Calculated properties

Formula	System	Theory	Remark	Result
bare p(2×2)-reconstructed Si0.5Ge0.5(100) surface with buckled dimers	one impact of a neutral 25 eV Ar atom, incident along the normal, aimed at a point 0.1 Å from the highest Si atom, on a line that passes 0.10 Å from Si 0.9 Å below the top and 1.97 Å from Ge 3.1 Å below the top, slab at 0 K	r2SCAN meta-GGA	not checked against measurements; not converged with the k-mesh; one trajectory, not a mean	lasting energy change (of the relaxed slab and whatever left it, at rest, over the untouched slab and the free projectile) 6.15 eV
pristine (-111) facet of m-HfO2	one impact of a neutral 25 eV C atom, normal impact, aimed 0.1 Å from the top Hf atom, perpendicular distances of the path 1.69 Å to O level with the top and 0.10 Å to Hf 0.9 Å below the top, slab temperature 0 K	r2SCAN meta-GGA	not checked against measurements; one trajectory, not a mean; too near zero to tell its sign	lasting energy change (of the relaxed slab and whatever left it, at rest, over the untouched slab and the free projectile) 0.11 eV
(100)-oriented silicon with 10.2 × 10¹⁴ chlorine atoms/cm² added to its bare p(2×2) asymmetric-dimer surface	one impact of a neutral 25 eV Kr atom, at normal incidence onto a 0 K slab, aimed 0.1 Å from the highest Si, flight line 1.85 Å from Cl (height 1.0 Å above the top) and 0.10 Å from Si (at the top)	PBEsol on r²SCAN geometries	not checked against measurements; a longer run might end differently; one trajectory, not a mean	lasting energy change (of the relaxed slab and whatever left it, at rest, over the untouched slab and the free projectile) 3.79 eV
rearranged form of amorphous SiO2 with F	one impact of a neutral 35 eV Ar atom, incident along the normal, aimed at a point 0.1 Å from the highest atom, which is F, on a line that passes 0.10 Å from F 0.8 Å above the top and 1.02 Å from Si 0.4 Å below the top, slab at 0 K	RPBE on r²SCAN geometries	not checked against measurements; a longer run might end differently; the slab is thin for this impact; one trajectory, not a mean; a learned potential made the glass	lasting energy change (of the relaxed slab and whatever left it, at rest, over the untouched slab and the free projectile) 4.60 eV
bare (100) face of W	one impact of a neutral 25 eV He atom, normal incidence, impact parameter 0.90 Å to a topmost W and 1.31 Å to a second W 1.5 Å below the top, T = 0 K	r2SCAN meta-GGA	not checked against measurements; one trajectory, not a mean	lasting energy change (of the relaxed slab holding the He and whatever left it, at rest, over the untouched slab and the free projectile) 6.23 eV
bare (110) face of Mo	one impact of a neutral 50 eV Ar atom, θ_i = 0°, aim point 0.1 Å off the centre of the largest gap between the top atoms, impact parameters 1.56 Å and 1.72 Å to two Mo atoms at the top, T = 0 K	r2SCAN meta-GGA	not checked against measurements; a longer run might end differently; one trajectory, not a mean	lasting energy change (of the relaxed slab and whatever left it, at rest, over the untouched slab and the free projectile) 2.97 eV
monolayer of WSe2	one impact of a neutral 35 eV Ar atom, incident along the normal, on a line that passes 0.51 Å from Se at the top and 1.48 Å from W 1.7 Å below the top, slab at 0 K	PBEsol on r²SCAN geometries	not checked against measurements; a longer run might end differently; one trajectory, not a mean	lasting energy change (of the relaxed slab and whatever left it, at rest, over the untouched slab and the free projectile) 5.95 eV
structurally rearranged model of a-Si3N4 with F and NH species	one impact of a neutral 25 eV Br atom, normal incidence, aim point 0.1 Å from the highest-lying Si, line–atom distances 0.69 Å (F, 0.6 Å above top) and 0.10 Å (Si, 0.8 Å below top), 0 K slab	r²SCAN+rVV10 on r²SCAN geometries	not checked against measurements; one trajectory, not a mean; a learned potential made the glass	lasting energy change (of the relaxed slab holding the Br and whatever left it, at rest, over the untouched slab and the free projectile) 4.04 eV
α-Al2O3(0001) surface with 15.3 nm⁻² bridging OH groups	one impact of a neutral 50 eV Ar atom, normal incidence aimed 1.44 Å from H and 0.95 Å from O, the first 0.8 Å above the top and the second at the top, slab at 0 K	PBEsol on r²SCAN geometries	not checked against measurements; a longer run might end differently; one trajectory, not a mean	lasting energy change (of the relaxed slab and whatever left it, at rest, over the untouched slab and the free projectile) 3.73 eV